According to r²SCAN, Nb diffusion along the Σ5 (210)[001] symmetric tilt grain boundary in fcc Rh (remark: this method missed its lab check) has a vacancy-mediated migration barrier of substitutional Nb on Rh sites along [001], as an Nb–vacancy pair of 1.25 eV, a vacancy-mediated migration barrier of substitutional Nb on Rh sites along [12̄0], as an Nb–vacancy pair of 1.51 eV, a migration energy of the Nb interstitial or interstitialcy along [001] of 1.21 eV and a migration energy of the Nb interstitial or interstitialcy along [12̄0] of 1.51 eV.